Calculated properties

DFT-PBE run on rock-salt ZrN finished: a = 4.594 Å, crystallographic density Dx = 7.207 g/cm3, ⟨dNN⟩ = 2.297 Å [experiment: a = 4.56 Å (cubic, 298 K), density 7.1 g/cm³]
DFT-PBE run on PbHgSSe (Pmm2, No. 25) finished: a = 4.413 Å, length of lattice vector b = 5.800 Å, c lattice constant = 4.410 Å, crystallographic density Dx = 7.631 g/cm3, ⟨dNN⟩ = 2.742 Å